At the rev-vdW-DF2 level, the reaction MoCp(CO)(NO)* → MoCp(NO)* + CO* on Mo(321) shows a Mo-C distance in the transition state (breaking bond) of 3.25 Å, a magnitude of the transition state's imaginary frequency (rigid slab) of 111 cm-1, a net Bader charge on the adsorbate in the transition state of -2.21 e and a zero-point correction to the forward barrier of -0.02 eV.